DFT (PBEsol) run on TaTi3C4 (Cmmm), neutral C vacancy (next to 2 Ta and 4 Ti), 32-atom cell finished: density of states within about 0.4 eV of the Fermi level = 0.235 states/eV per atom
DFT (PBEsol) run on HfIrGe (P63mc), neutral Ir vacancy, 36-atom cell finished: density of states within about 0.4 eV of the Fermi level = 0.549 states/eV per atom